First-principles data

Q: What does r²SCAN give for Ba₃NTe (No. 194) (remark: the magnetic order is undecided)?
A: The total magnetic moment per atom is 0.07 Bohr magnetons per atom.

Q: What does r2SCAN+rVV10 give for GdAgHg₇Cd₃Te₄Se₈ (No. 1)?
A: The density is 7.03 g/cc and the signed distance to the hull of all other phases (positive above) is 93 meV/atom.

Task: estimate the r²SCAN result for LiTa(BO₃)₂ (No. 148).
Answer: total magnetic moment per atom 0.00 Bohr magnetons per atom

Q: What does r²SCAN give for HfSn₃O₈ (No. 10)?
A: The shear modulus is 101 GPa and the Young's modulus (Y) is 261 GPa.

Task: estimate the r2SCAN+rVV10 result for LiAg7Hg3Sn4TcTe8Se8 (P1).
Answer: shear modulus 11 GPa and Young's modulus (Y) 30 GPa

Task: estimate the r2SCAN+rVV10 result for the (101) surface plane of In₂Se₂S (No. 109).
Answer: γ_surf 0.50 J/m^2

Task: estimate the r2SCAN+rVV10 result for YbSn2P2 (R-3m).
Answer: total magnetic moment per atom 0.00 Bohr magnetons per atom

Q: What does PBEsol give for beta-Nb2N (P-31m)?
A: The shear modulus is 140 GPa and the Young's modulus (Y) is 360 GPa.

Q: What does HSE06 give for Cs₂H(NH₂) (No. 52)?
A: The formation enthalpy is -0.26 eV per atom.

Q: What does r²SCAN give for La₃AsS₂ (No. 139)?
A: The K0 is 78 GPa.

Q: What does r²SCAN give for La₂Zn₂O₅ (No. 46)?
A: The density is 6.55 g/cc, the signed distance to the hull of all other phases (positive above) is 53 meV/atom and the atomisation energy per atom is 5.50 eV per atom.

Q: What does r²SCAN give for Zn₄PS₂Br (No. 121)?
A: The density is 4.27 g/cc, the signed distance to the hull of all other phases (positive above) is 20 meV/atom and the atomisation energy per atom is 2.81 eV per atom.